Calculated properties

Al2In2P2AsSb [P1]
functional: PBEsol
volume: 25.3 Å³ per atom

Rb$_{3}$SeO$_{4}$F [P$\bar{4}$3m, no. 215]
functional: PBEsol
volume: 21.1 Å³ per atom

Sc$_{4}$FeRu$_{3}$ [Im$\bar{3}$m, no. 229]
functional: r2SCAN
volume: 16.5 Å³ per atom

Sr6SiGeO2 [Imm2], at 2 GPa
functional: SevenNet-l3i5 (machine-learned potential)
volume: 25.0 Å³ per atom